compound  space group  theory  result
Ti3In5 intermetallic  #11  DFT-r2SCAN  nearest neighbours (Ti–In) 2.85 Å; nearest neighbours (In–In) 2.91 Å
ordered Ag7In0.5Ga0.5  #38  DFT-r2SCAN  energy of formation 0.00 eV/atom